Calculated properties

According to DFT (r2SCAN), KGe3P in P3m1, #156 has a calculated minimum direct band gap of 0.13 eV.
According to hybrid DFT (HSE06), AgWO3(OH)·H2O in P21 has a calculated minimum direct band gap of 3.20 eV.